{"formula": "C9H18Cu2N7", "sg": "P-1, #2", "xc": "HSE06", "calculated band gap [eV]": 3.56}
{"formula": "Dy1 K3 O9 Os2", "sg": "P-3m1, #164", "xc": "r2SCAN", "nearest neighbours (Os–O) [Å]": 1.87, "nearest neighbours (Dy–O) [Å]": 2.21, "nearest neighbours (K–O) [Å]": 2.79}